harmonic transition-state theory on RPBE//rev-vdW-DF2 predicts that the reaction Mo(cyclo[C(CH2)CHCHCHCHCH])* → Mo* + cyclo[C(CH2)CHCHCHCHCH]* on Mo(110) has a log10(kf/s⁻¹) at 200 °C of 6.3, a log10(kf/s⁻¹) at 300 °C of 7.5, a log10(kf/s⁻¹) at 400 °C of 8.3 and a log10 of the reverse rate constant in s⁻¹ at 300 °C, per site at unit coverages of 5.6. harmonic transition-state theory on rev-vdW-DF2 gives the reaction OH* → H* + O* on Ru(10-15) (remark: this method missed its lab check on barriers) a log10(kf/s⁻¹) at 200 °C of 5.5, a log10(kf/s⁻¹) at 300 °C of 6.8, a log10(kf/s⁻¹) at 400 °C of 7.7 and a log10 of the reverse rate constant in s⁻¹ at 300 °C, per site at unit coverages of 2.7.